DFT results

We ran DFT-PBEsol on neutral interstitial C (Cᵢ) in Sc₄C₃N in Pm3̄m, #221 (calculated in a cell of 32 atoms) and found that its displacement d_max of the most displaced host atom is 0.499 Å. We ran DFT-PBEsol on neutral interstitial Al (Alᵢ) in AuGaAl in R3̄m, #166 (calculated in a cell of 24 atoms) and found that its displacement d_max of the most displaced host atom is 2.584 Å. We ran DFT-PBEsol on neutral H in an interstitial position (Hᵢ) in theta-TaN (calculated in a cell of 36 atoms) and found that its displacement d_max of the most displaced host atom is 0.064 Å. We ran rev-vdW-DF2 on a neutral Mo interstitial in WMo3Te8 in Imm2 (24-atom cell) and found that its displacement d_max of the most displaced host atom is 0.813 Å. When neutral interstitial O (Oᵢ) in α-BeO (calculated in a cell of 36 atoms) is calculated with DFT-PBEsol, the displacement d_max of the most displaced host atom is 0.680 Å. We ran DFT-PBEsol on neutral Li in an interstitial position (Liᵢ) in GeSi₂O₆ in C2, #5 (calculated in a cell of 36 atoms) and found that its displacement d_max of the most displaced host atom is 0.271 Å. We ran DFT-PBE on a neutral O interstitial in Si in I41/amd (under +1% of biaxial strain in the (001) plane, 32-atom cell) and found that its displacement d_max of the most displaced host atom is 0.416 Å. When a neutral H interstitial in Cu3Sn in P63/mmc (24-atom cell) is calculated with DFT-r2SCAN, the displacement d_max of the most displaced host atom is 0.131 Å. When a neutral O monovacancy (v_O) (site 3 of 8) in VS₂O₈ in R3, #146 (calculated in a cell of 33 atoms) is calculated with DFT-PBE, the displacement d_max of the most displaced host atom is 1.408 Å. We ran PBE+D3(BJ) on a neutral B interstitial in MoAs2 in I4/mmm (27-atom cell) and found that its displacement d_max of the most displaced host atom is 0.225 Å. We ran DFT-PBE on neutral interstitial Mn (Mnᵢ) in pyrochlore In₂Mn₂O₇ (calculated in a cell of 44 atoms) and found that its displacement d_max of the most displaced host atom is 0.368 Å. We ran DFT-r2SCAN on neutral N in an interstitial position (Nᵢ) in Au₅CuSn₆ in R3̄, #148 (calculated in a cell of 24 atoms) and found that its displacement d_max of the most displaced host atom is 0.470 Å. We ran DFT-PBEsol on neutral O in an interstitial position (Oᵢ) in ZrTiN₂ in P6̄m2, #187 (calculated in a cell of 36 atoms) and found that its displacement d_max of the most displaced host atom is 0.265 Å. We ran DFT-PBE on neutral O in an interstitial position (Oᵢ) in Hg in P6/mmm, #191 (calculated in a cell of 27 atoms) and found that its displacement d_max of the most displaced host atom is 0.230 Å. When neutral F in an interstitial position (Fᵢ) in InGaAl₂O₆ in P1, #1 (calculated in a cell of 30 atoms) is calculated with DFT-r2SCAN, the displacement d_max of the most displaced host atom is 0.914 Å. When neutral interstitial P (Pᵢ) in K₄Na₄AsPCl₂ in Pm, #6 (calculated in a cell of 24 atoms) is calculated with DFT-PBEsol, the displacement d_max of the most displaced host atom is 0.946 Å. When neutral interstitial Se (Seᵢ) in antifluorite K₂Se in Fm3̄m, #225 (calculated in a cell of 24 atoms) is calculated with DFT (LDA), the displacement d_max of the most displaced host atom is 0.496 Å. When neutral interstitial Cu (Cuᵢ) in CuAlCl₄ in P4̄2c, #112 (calculated in a cell of 24 atoms) is calculated with DFT-r2SCAN, the displacement d_max of the most displaced host atom is 0.846 Å. When a neutral Al interstitial in GaAlO3 in R-3 (40-atom cell) is calculated with DFT-PBEsol, the displacement d_max of the most displaced host atom is 0.656 Å. When a neutral N monovacancy (V_N) (site 1 of 8) in Hf₂ZrSi₃N₈ in P1, #1 (calculated in a cell of 28 atoms) is calculated with DFT-PBEsol, the displacement d_max of the most displaced host atom is 0.305 Å. When neutral Xe in an interstitial position (Xeᵢ) in BeCd₃Zn₂S₆ in P3m1, #156 (calculated in a cell of 36 atoms) is calculated with DFT-r2SCAN (remark: doubtful: the cells may differ in a second way, such as a distortion that only some of them made, so their differences needn't come from the stated change), the displacement d_max of the most displaced host atom is 2.258 Å. When neutral O in an interstitial position (Oᵢ) in Ge₅SiN₈ in I4̄, #82 (calculated in a cell of 28 atoms) is calculated with DFT-r2SCAN, the displacement d_max of the most displaced host atom is 0.594 Å. We ran DFT-PBEsol on neutral C in an interstitial position (Cᵢ) in CuAl₇ in P2/m, #10 (calculated in a cell of 32 atoms) and found that its displacement d_max of the most displaced host atom is 0.120 Å. When neutral interstitial Ag (Agᵢ) in Ag₂Al₅ in R3̄m, #166 (calculated in a cell of 28 atoms) is calculated with DFT-PBEsol, the displacement d_max of the most displaced host atom is 0.467 Å.